crystal, space group, functional, enthalpy of formation [eV/atom]
Pd-Al-Sn compound Pd7Al2Sn, I4/mmm, r²SCAN, -0.60
Na6Mn2V4O15 (sodium manganese vanadium oxide), P2/c, r2SCAN+U, -2.32
Y6SiTe5, C2/m, r2SCAN+rVV10, -1.54
C9H12N4S2, Fdd2, r2SCAN+rVV10, -0.05
Na2Cu2(P2O7)F2, C2/c, r2SCAN+U, -2.21
Ti2BiAs (titanium bismuth arsenide), P63/mmc, r²SCAN, -0.68
Li4ScSbO6, C2, r²SCAN, -2.42
Bi2GaSe4Cl, C2/m, r2SCAN+rVV10, -0.61
Y-Rh-Al compound Y2Rh2Al, Immm, r²SCAN, -0.94
Mn-Au-In compound MnAu6In, P4/mmm, r²SCAN, -0.16
Ti6CSe2, C2/m, r²SCAN, -0.86
Cs2RuBr6, I4/mmm, r2SCAN+rVV10, -1.22
Pt2Cm2O7, Fd-3m, r²SCAN, -2.06
Hf-Zr-Rh compound Hf2Zr3Rh2, C2/m, r²SCAN, -0.47
Cs3Y2ScS6 (cesium yttrium scandium sulfide), C2/m, r2SCAN+rVV10, -2.12
Ta-Nb-Zn compound TaNbZn2, P4/mmm, r²SCAN, -0.08
Li2Bi(CO3)(PO4), P21, r²SCAN, -2.02
RbGd(SO4)2, P2/c, r²SCAN, -2.25
K2Zn(SO4)2·6H2O, P21/c, r²SCAN, -1.39
Ti3MnIr4, P4/mmm, r²SCAN, -0.82
Y-Mg-Zn compound Y6MgZn, I4/mmm, r²SCAN, -0.08
Ba4InP4, P42/nmc, r2SCAN+rVV10, -1.06
Mg-In-Ga compound Mg2InGa4, P1, r²SCAN, -0.04
Ba8Te4Se3S, R-3m, r2SCAN+rVV10, -2.24